First-principles data

crystal  symmetry  system  method  result
CsAlBr4  Pnma  (001) surface, 5.1 Å film  WC  electron affinity χ 1.68 eV
HfSnS₄  Imma  (110) facet, 7.8-Å-thick slab  HSE06@PBE  VBM depth below vacuum 6.83 eV
KLaO₂  R3̄m  Zr substituting for La (Zr_La), with 25% zirconium  LDA  computed largest Eg near the Fermi energy 2.946 eV; computed HOMO-LUMO energy gap ΔEHL 0.000 eV
AlGaMgS₄  R3m  atomically thin sheet, 1 ML  PBE+D3(BJ)  formation energy per atom -0.92 eV per atom